DFT results

| crystal | space group | system | method | remark | result |
|---|---|---|---|---|---|
| pristine Ir(111) slab | - | band of the antisymmetric Ir-O stretch of O bonded to three Ir (2 modes per cell) at the reacting site after the step RuO4 → RuO3* + O*, 1.0 nm² cell | r2SCAN+rVV10 | such values missed their lab check in r2SCAN+rVV10; the product may have lower forms | harmonic wavenumber (intensity-weighted mean) 375 cm-1 |
| Cr_W in free-standing monolayer Janus 2H-WSSe | - | - | dielectric-dependent range-separated hybrid r2SCAN | such values missed their lab check | transition level above valence band (0/-1) 2.01 eV; transition level below conduction band (0/-1) 0.76 eV; transition level relative to the vacuum level (0/-1) -4.11 eV; transition level above valence band (-1/-2) 3.00 eV; transition level below conduction band (-1/-2) -0.24 eV; transition level relative to the vacuum level (-1/-2) -3.11 eV |
| MgO | Fm-3m | F on O's site next to Ti on Mg's site, in its lowest form at each charge | HSE06 | not checked against measurements | relaxation volume (charge +1, Fermi level at the valence band top) 5.5 Å³; relaxation volume (charge +1, Fermi level at the conduction band bottom) 15.8 Å³ |
| beta-Ga2O3 | - | oxygen-site carbon adjacent to gallium-site zinc, charge +3, on the O site with 3 Ga at 1.84 to 1.94 Å and the Ga site with 4 O at 1.84 to 1.87 Å, atom: C with 3 O at 1.28 to 1.31 Å, part of the defect | r2SCAN ΔSCF | such values missed their lab check | initial-state part of the C 1s shift (relative to interstitial C at charge +4) -0.77 eV |
| Ga substituting for Si near the SiO2/Al0.25Ga0.75N interfaces on both polar faces | - | 1.2 Å into the amorphous SiO2 from interface 2, the N face, (000-1), of Al0.25Ga0.75N against SiO2, at a site bonded to 1 N + 3 O | HISS | one site in one model; includes a wider rearrangement of the stack; involves a charge at which the stack's own anions bond to each other; the same calculation in HSE06 missed its lab check | effective correlation energy U (charge 0) -1.45 eV |
| bare Ag(111) following hydrogen adsorption, 1.2 × 10¹⁴ cm⁻² H added | - | removal of one surface atom as Ag(g), 0.86 nm² cell | rev-vdW-DF2//r2SCAN+rVV10 | not checked against measurements; an upper bound | removal energy (at the easiest site found, with any ligands taken from the surface) 3.30 eV |
| a-In-Ga-O (cation ratio In:Ga = 1:2) | - | Ga atom (with a share of the trapped electrons; neighbours O at 1.84, 1.92 and 1.99 Å; nearest metal In at 2.58 Å; 4.33 Å from the defect) at interstitial H (charge -1; as a hydroxyl; nearest metals Ga at 2.4 Å, In at 2.7 Å, Ga at 2.8 Å, Ga at 3.1 Å and Ga at 3.2 Å) | r2SCAN | a learned potential made the glass; metals trap two of the electrons, and in HSE06 such forms are almost never as stable as charge +1; includes a lasting rearrangement of the glass | gain of s electrons in the atom's sphere (relative to the same atom without the defect) 0.16 |
| the reaction SiH3Cl* → SiH3* + Cl* on Ru/Si-terminated CsCl-type RuSi(110) precovered with 2.1 tmm per nm² | - | 0.97 nm² cell, tmm: trimethylenemethane | optB88-vdW//rev-vdW-DF2 | the same calculation in rev-vdW-DF2 missed its lab check on clean surfaces' barriers; the barrier may be too high, as the path starts above the reactants' lowest state; the path may rise further; only an estimate, as no saddle converged | reverse activation barrier from the separately adsorbed products 0.62 eV; energy of the transition state relative to the gas-phase reactant -1.04 eV |
| hexagonal La2O3 | P-3m1, #164 | interstitial oxygen, net spin 1 μB at charge +1 and 0 μB at charge 0 | HSE06 | one charge is never the lowest (negative U); from an extrapolated curve; such values missed their lab check | relaxation energy (charge +1, from the geometry of charge 0) 1.12 eV; Huang Rhys factor (charge +1, from the geometry of charge 0) 42 |
| β-Si3N4(0001) with 6.0 NH2 and 6.0 NH per nm² | - | C atom (in a molecule with no bond to the surface; bonded to H, 2 C and Ru; one of 5 alike) of intact adsorbed (2,4-dimethylpentadienyl)(ethylcyclopentadienyl)ruthenium, coverage 0.67 per nm² | r2SCAN+rVV10 | - | bond length C-H 1.08 Å; bond length C-C 1.43 Å; bond length C-Ru 2.21 Å; height above the adsorbate-free surface's top heavy atom 4.7 Å |
| Si2CN4 | Aea2, #41 | phosphorus in an interstitial position | DD-RSH-CAM | a lower state may be missing; a charge may not be stable; this method missed its lab check | transition level above valence band (+3/+2) 1.88 eV; transition level below conduction band (+3/+2) 5.58 eV; transition level above valence band (+2/+1) 1.94 eV; transition level below conduction band (+2/+1) 5.52 eV |
| θ-Al2O3 | - | oxygen-site fluorine adjacent to oxygen-site nitrogen, charge +1, spin 1/2, on the O site with 3 Al at a mean 1.83 Å and the O site with 3 Al at a mean 1.79 Å, about C1 symmetry, nucleus: Al with 4 O at 1.86 to 1.99 Å and 1 N at 1.88 Å, 1.88 Å from the atom with the most spin | DD-PBE0 on HSE06 geometries | the isotropic part lacks core polarization | isotropic ²⁷Al hyperfine coupling a -34.7 MHz; axial ²⁷Al hyperfine coupling b (A∥ = a + 2b) -0.66 MHz |
| TiSi | Pnma, #62 | vacancy-mediated migration of magnesium, on Si's site, paired with a vacancy of Si, axes b < c < a | optB86b-vdW on r2SCAN geometries | the same calculation in r2SCAN missed its lab check; an upper bound | activation energy of diffusion at a fixed vacancy concentration 2.74 eV |
| Ca-doped polar orthorhombic HfO2 (Pca2₁) with Ca on 6.25% of cation sites and charge-compensating vacancies on 3.12% of O sites | - | (111) film at +2% biaxial strain, one quasi-random Hf30Ca2O62 cell, uniform polarization reversal through the tetragonal structure | PBEsol | the same calculation in r2SCAN+rVV10 missed its lab check; the tetragonal structure is distorted; real films switch at far lower fields | intrinsic coercive field from the path's steepest slope (forward) 9.9 MV/cm; intrinsic coercive field from the path's steepest slope (backward) 6.0 MV/cm |
| perovskite compound GdScO3 | - | (110) film at -2% biaxial strain, space group Pnma | LDA | not checked against measurements | strain energy relative to the stress-free cell 13.0 meV per formula unit; mean in-plane stress (positive if tensile) -1.9 GPa |
| YAl3N4 | Cm, #8 | aluminum-site lithium, an ordered alloy, on the 2a site with 4 N neighbours at a mean 1.95 Å | r2SCAN with HSE06 band edges | the host's gap may be too narrow | transition level above valence band (0/-2) 1.71 eV; transition level below conduction band (0/-2) 2.00 eV |
| GaSb (F-43m) with Si replacing 1.56% of the Ga atoms (2.7×10²⁰ cm⁻³) | - | periodic array of neutral dopants, at the undoped r2SCAN+rVV10 lattice, no spin-orbit coupling | r2SCAN | not checked against measurements; the sampled k-points may miss some valleys | Fermi level above the conduction band edge (undoped host with as many electrons in jellium) 0.422 eV |
| W(NtBu)2(NMe2)2 adsorbed on Si(100)-(2×1), with one F on each dimer atom | - | coverage 0.42 per nm², intact | ωB97M-V//r2SCAN+rVV10 | not checked against measurements; at best metastable, as a reacted form is lower in r2SCAN+rVV10 | adsorption energy (negative if bound) -1.14 eV |
| bare zinc-blende ZnS(110) | - | O atom (bonded to H and C; donating an H bond to O) of intact adsorbed acetylacetone (enol), coverage 0.82 per nm² | HSE06 ΔSCF on r2SCAN+rVV10 geometries | not checked against measurements | core-level O 1s binding-energy shift (relative to O bonded to H and C in gaseous Hacac) 0.58 eV |
| monoclinic HfO2(-111) fluorinated to 18.3 F atoms/nm² | - | Zr atom (bonded to 4 N, and to 2 F of the surface) of intact adsorbed Zr(NMe2)4, coverage 0.76 per nm² | PBEsol ΔSCF on r2SCAN+rVV10 geometries | its lab check passed, but had no case like this; the surface is metastable, as it has a lower form; its calibration, in a metal, may not carry over; a bond of the surface opens; less sure for a transition metal in a compound | core-level Zr 3d5/2 binding energy (from the vacuum level of the adsorbate-free surface, calibrated to one measured line) 187.40 eV |
| monoclinic ZrO2 | - | zirconium-site strontium adjacent to zirconium-site tantalum, charge -1, atom: Ta with 7 O at 1.91 to 2.25 Å, part of the defect | PBEsol ΔSCF on r2SCAN geometries | such values missed their lab check, which had only other elements; the frozen core may make Ta's shifts 10 to 20% too large | core-level Ta 4f binding-energy shift (relative to Ta on Zr's site at charge +1) -0.52 eV |
| polar orthorhombic (Pca21) HfO2 with Sc on 6.25% of the cation sites and compensating vacancies on 1.56% of the O sites | - | (001) film at -2% biaxial strain, one quasi-random Hf30Sc2O63 cell, uniform polarization reversal with the polar and spacer layers swapping roles | r2SCAN | not checked against measurements | switching barrier 73.5 meV per formula unit; energy of the reversed state relative to the start, with the dopants left in place 17.2 meV per formula unit; spontaneous polarization (half the charge switched along c) 54.4 μC/cm² |
| SiC | P63mc, #186 | interstitial He at the C core of the basal 90° Shockley partial, 4H polytype, Burgers vector 1/3⟨1-100⟩, line along ⟨11-20⟩, glide plane (0001), core structure: glide set, with the double-period reconstruction, one defect per 12.3 Å of line | dielectric-dependent r2SCAN hybrid on r2SCAN geometries | the same calculation in r2SCAN missed its lab check in Si | binding energy to the dislocation (positive if they attract, charge 0) 0.63 eV |
| V_O + S near the interface of a-HfO2 on a-In2O3 | - | 2.0 Å into the amorphous HfO2 from interface 1 | r2SCAN | one site in one model; includes a wider rearrangement of the stack; the same calculation in HSE06 missed its lab check | transition level above valence band of amorphous In2O3 (+6/+2) 1.10 eV |
| gas-phase protolysis MoHCp(CO)3 + HCl → MoCpCl(CO)3 + H2 | - | - | ωB97X-D3(BJ) | - | Mo-Cl distance (new bond in the first product) 2.48 Å; Mo-Cl Mayer bond order (new bond in the first product) 0.94; Hirshfeld charge on the Mo in the first product 0.35 e; H-H distance (new bond in the second product) 0.76 Å; H-H Mayer bond order (new bond in the second product) 1.00 |
| aqueous conversion of [Ce(O2)(H2O)7]²⁺ (distorted tricapped trigonal prismatic, singlet, ligand bound by 2 O) to [Ce(O2)(H2O)6]²⁺ (dodecahedral, singlet, ligand bound by 2 O) | - | balanced by liquid water; ligand, in any protonation state: peroxide | ωB97M-V/SMD//B3LYP-D4 with no outer waters | not checked against measurements | standard Gibbs energy change at 25 °C -4.0 kJ/mol |
| bond-breaking attack by aqueous HF, with HCl present, on the Si–O bond of the low-k SiOCH model cluster Si(CH3)2(OH)–OSiH3 | - | 3 further explicit waters, etchant at 1 mol/L, its parts already together, associative path | ωB97M-V/C-PCM//B3LYP-D4 | this method missed its lab check; in ωB97M-V/SMD it lies below a neighboring minimum, so is no barrier from that side | Gibbs energy of the third transition state relative to the separated reactants (Si-O breaks and H transfer, 25 °C) 41.8 kJ/mol |
| InGaZnO4 | P2/m, #10 | zinc-site lithium adjacent to indium-site tungsten, Ga and Zn ordered in rows, charge 0, spin 1, on the In site with 6 O at a mean 2.19 Å, about C1 symmetry, nucleus: Li with 4 O at 1.96 to 2.05 Å, part of the defect, 3.51 Å from the atom with the most spin | HSE06 | sensitive to the k-mesh | isotropic ⁷Li hyperfine coupling a 0.32 MHz; axial ⁷Li hyperfine coupling b (A∥ = a + 2b) 0.68 MHz; quadrupole coupling eQVzz/h of ⁷Li -0.07 MHz; net spin on the atom (in its Voronoi cell) 0.001 electrons |
| Ta | Im-3m, #229 | interstitial He at the ⟨100⟩ edge dislocation, Burgers vector ⟨100⟩, line along ⟨011⟩, glide plane (011), one defect per 9.3 Å of line | r2SCAN on PBEsol geometries | this method missed its lab check | binding energy to the dislocation (positive if they attract) 1.50 eV |
| Cl2 on pristine TiN(111) with an outermost Ti layer | - | coverage 1.08 per nm², reacted: split into 2 × Cl (on Ti), 1 Cl-Cl bond opened | RPBE | the slab's magnetism is unchecked | shortest bond from adsorbate Cl to surface Ti 2.54 Å |
| the reaction Co(iPr-dad)2* → Co(iPr-dad)* + iPr-dad* on Si-terminated CoSi2(111) precovered with 5.4 Cl per nm² | - | 1.49 nm² cell, iPr-dad: 1,4-diisopropyl-1,4-diazabutadiene | harmonic transition-state theory on r2SCAN+rVV10//rev-vdW-DF2 | the same calculation in rev-vdW-DF2 missed its lab check on clean surfaces' barriers; DFT didn't follow the whole path; may be too fast, as any rise to the separated fragments isn't counted | log10 of the forward rate constant in s⁻¹ (200 °C) -0.6; log10 of the forward rate constant in s⁻¹ (300 °C) 1.9; log10 of the forward rate constant in s⁻¹ (400 °C) 3.6; log10 of the reaction probability per collision from the gas (300 °C, if the layer doesn't block it) -7.8 |
| ZrSi2 | Cmcm, #63 | vacancy-mediated migration of hafnium, on Zr's site, paired with a vacancy of Zr, axes c < a < b | optB86b-vdW on r2SCAN geometries | the same calculation in r2SCAN missed its lab check | activation energy of diffusion at a fixed vacancy concentration 5.23 eV |